Calculated properties

Crystal  Case  Theory  Remark  Result
a-InGaZnO4 (cooling rate 270 K/ps)  Zn atom (bonded to 4 O; 2.70 Å from the defect) at interstitial H (charge -1; as a hydroxyl; nearest metals Zn at 2.4 Å, Ga at 2.4 Å, Ga at 2.5 Å, In at 2.7 Å and Zn at 2.7 Å)  LAK on r2SCAN geometries  such values missed their lab check; a learned potential made the glass; the structure isn't a minimum in HSE06; it may ionize in a larger cell; metals trap two of the electrons, and in HSE06 such forms are almost never as stable as charge +1  C_Q(⁶⁷Zn) 15.6 MHz
amorphous In-Ga-Zn-O (In:Ga:Zn = 3:1:2)  Zn atom (neighbours O at 1.96, 1.97 and 1.99 Å; H at 1.70 Å; nearest metal Ga at 2.98 Å; 1.7 Å from the defect) at an O vacancy holding two H (charge +2; as one H on metal and a hydroxyl; the missing O was bonded to 1 In, 1 Ga and 2 Zn; nearest metals Zn at 1.7 Å, Ga at 2.0 Å, Zn at 2.1 Å, In at 3.0 Å and Ga at 3.4 Å)  LAK on r2SCAN geometries  such values missed their lab check; a learned potential made the glass; includes a lasting rearrangement of the glass  C_Q(⁶⁷Zn) -5.4 MHz; asymmetry ηQ of the quadrupole coupling tensor 0.58
amorphous In-Ga-Zn-O (In:Ga:Zn = 1:1:2)  Zn atom (bonded to 3 O; 3.07 Å from the defect) at an O vacancy (charge +2; the missing O was bonded to 1 In and 2 Ga; nearest metals In at 2.2 Å, Ga at 3.0 Å, Ga at 3.0 Å, Zn at 3.1 Å and Ga at 3.4 Å)  HSE06 on r2SCAN geometries  such values missed their lab check; a learned potential made the glass  C_Q(⁶⁷Zn) 53.4 MHz